DFT-HSE06 predicts that Nb on Zr's site next to a vacancy of O in monoclinic ZrO2 in P21/c (charge 0, spin 1/2, on the O site with 4 Zr at a mean 2.21 Å, about C1 symmetry, nucleus: Nb with 6 O at 2.04 to 2.26 Å, part of the defect and with the most spin) (remark: not checked against measurements) has a CQ(⁹³Nb) of -93.1 MHz and an asymmetry parameter of the electric-field-gradient (EFG) tensor of 0.11. PBEsol on HSE06 geometries gives a Nb dopant on a Hf site complexed with a Sc dopant on a Hf site in monoclinic hafnium dioxide (charge -1, spin 1/2, about C1 symmetry, nucleus: Nb with 7 O at 1.96 to 2.28 Å, part of the defect and with the most spin) (remark: not checked against measurements) a CQ(⁹³Nb) of 110 MHz.